Simulation summary

Within r²SCAN, Na2AgCl3 in I4/mmm is found to have a net magnetic moment of 0.00 μB/atom.

Within r²SCAN+rVV10, Pt₃RhTe₆ in No. 160 is found to have a net magnetic moment of 0.00 μB/atom.

NbMoO5 in P-1 was studied in r²SCAN, where its net magnetic moment equals 0.00 μB/atom.

CsAlGeSi₄ in No. 131 was studied in r²SCAN, where its net magnetic moment equals 0.00 μB/atom.